DFT results

| crystal | case | theory | remark | result |
|---|---|---|---|---|
| W at the Σ9 (221)[1-10] symmetric tilt grain boundary in bcc Mo | one solute atom per 0.89 nm² | DFT (r2SCAN) | only its sign was checked against measurements | Δ(2γ_int) per solute atom in the Rice-Wang model, solute at its most stable site on either fracture surface (negative = embrittling) 0.01 eV; Δ(2γ_int), solute at its most stable site on either fracture surface 0.00 J m⁻² |
| H at the coincidence-lattice interface of Ru(0001) on Ti(0001) | interfacial solute density of one atom per 1.01 nm², 16:13 surface cells in coincidence at 13.9°, titanium layer strained by 2.2% and 2.2% | DFT (PBEsol) | the same calculation in r2SCAN missed its lab check; an idealized interface, with no sites tried inside the Ti; the conductor would break within itself first | Δ(2γ_int) per solute atom in the Rice-Wang model, solute on the Ru fracture surface (negative = embrittling) 0.04 eV |
| B solute atom at the [1-10]-axis Σ11 symmetric tilt CSL boundary on the (113) plane of fcc Cu | one segregated atom for every 0.85 nm² of boundary | DFT (PBEsol) | only its sign in r2SCAN was checked against measurements | change in Griffith work of interfacial separation per solute atom (Rice-Wang, negative if embrittling), solute kept at the site where cleavage finds it 0.42 eV |
| H segregated to the coincidence interface between Mo(110) and Ru(0001) | interfacial solute density of one atom per 1.05 nm², 15:16 surface cells in coincidence at 24.7°, ruthenium layer strained by 3% and 0.9% | DFT (r2SCAN) | this method missed its lab check; an idealized interface, with no sites tried inside the Ru | Δ(2γ_int) per solute atom in the Rice-Wang model, solute on the Ru fracture surface (negative = embrittling) -0.77 eV; change in the Griffith work of interfacial separation due to the solute (solute on the Ru fracture surface) -0.12 J m⁻² |
| nickel at the coincidence-lattice interface between the (001) faces of Mo and TiN | 1 solute per 0.79 nm², 8:9 surface unit cell match, twist angle 45°, TiN strain -0.7% and -0.7% | DFT (PBEsol) | the same calculation in r2SCAN missed its lab check; an idealized interface, with no sites tried inside the TiN | effect of solute on work of separation, per solute atom, Rice-Wang (positive = cohesion-enhancing, negative = embrittling), TiN-side fracture surface carrying the solute 4.00 eV |
| Co at the Cu(111)/bcc Ta(110) coincidence interface | interfacial solute density of one atom per 0.78 nm², 14:10 surface cells in coincidence at 10.2°, tantalum layer strained by 3.1% and -2.7% | RPBE | the same calculation in r2SCAN missed its lab check; an idealized interface, with no sites tried inside the Ta; the conductor would break within itself first | Δ(2γ_int) per solute atom in the Rice-Wang model, solute on the Cu fracture surface (negative = embrittling) 0.48 eV |
| S substituting for Ti at the coincidence interface of C54 TiSi2(001) with Ru(0001) | 1 solute atom per 0.79 nm², 1:3 surface cell match, 29.9° rotation, Ru strained by 2% and 1.4%, a < b < c setting | DFT (r2SCAN) | this method missed its lab check; an idealized interface, with no sites tried inside the Ru; the conductor would break within itself first | effect of solute on work of separation, per solute atom, Rice-Wang (positive = cohesion-enhancing, negative = embrittling), TiSi2-side fracture surface carrying the solute -4.05 eV; solute-induced change in the work of separation per unit area, with the solute left on the TiSi2 fracture surface -0.83 J m⁻² |
| interstitial F at the Σ9 (221)[1-10] symmetric tilt grain boundary in fluorite CoSi2 | one solute atom per 1.27 nm² | DFT (PBEsol) | not checked against measurements | Δ(2γ_int) per solute atom in the Rice-Wang model, solute at its most stable site on either fracture surface (negative = embrittling) -2.71 eV |
| RuAl(110)/TiN(111) CSL heterointerface (Ti-terminated TiN) with interstitial C | 1 solute per 1.64 nm², 13:21 surface unit cell match, twist angle 11.3°, TiN strain 1.7% and -1.2% | DFT (r2SCAN) | this method missed its lab check; an idealized interface, with no sites tried inside the TiN; the conductor would break within itself first | effect of solute on work of separation, per solute atom, Rice-Wang (positive = cohesion-enhancing, negative = embrittling), RuAl-side fracture surface carrying the solute 0.68 eV; solute-induced change in the work of separation per unit area, with the solute left on the RuAl fracture surface 0.07 J m⁻² |
| P substituting for Al at the (101)[010] symmetric tilt grain boundary in θ-CuAl2 | one solute atom per 0.92 nm² | DFT (PBEsol) | not checked against measurements; a lower structure of the clean boundary exists | change in Griffith work of interfacial separation per solute atom (Rice-Wang, negative if embrittling), solute kept at the site where cleavage finds it -0.32 eV |
| Mn at the fcc Ir Σ5 (210)[001] symmetric tilt GB | one segregated atom for every 0.83 nm² of boundary | DFT (r2SCAN) | only its sign was checked against measurements; the fracture surfaces are metastable | Δ(2γ_int) per solute atom in the Rice-Wang model, solute at its most stable site on either fracture surface (negative = embrittling) -0.87 eV; Δ(2γ_int), solute at its most stable site on either fracture surface -0.17 J m⁻² |
| P substituting for Ni at the Σ5 (310)[001] symmetric tilt grain boundary in NiAl with the CsCl structure | one segregated atom for every 0.78 nm² of boundary | DFT (r2SCAN) | not checked against measurements; the host has moments that may be an artifact | change in Griffith work of interfacial separation per solute atom (Rice-Wang, negative if embrittling), solute kept at the site where cleavage finds it -1.17 eV; work of separation with solute minus that without, per area (solute not moved to another surface site after cleavage) -0.24 J m⁻²; segregation energy at the free surface without solute redistribution after cleavage, zero at a substitutional site in bulk NiAl (negative = segregates) -3.33 eV |